## zinc-blende GaP, Ga-site Mo, overall spin moment 1 μB when the defect charge is 0, 0 μB when it is -1
DFT-HSE06 results
trap level Et − Ev (0/1-): 1.45 eV
trap depth Ec − Et (0/1-): 0.80 eV

## hafnium zirconium oxide (HfZrO4) (Pc, no. 7), Hf-site Ga next to O-site N, chemically ordered alloy, most stable configuration at every charge state
DFT-r2SCAN results
remark: its two charges lie on unlike sites or axes; not checked against measurements
trap level Et − Ev (2+/1+): 1.08 eV
shift per unit pressure of the (+2/+1) defect level measured from the valence band edge, ET − EV: 2 meV/GPa
pressure coefficient of EC − ε(+2/+1): 11 meV/GPa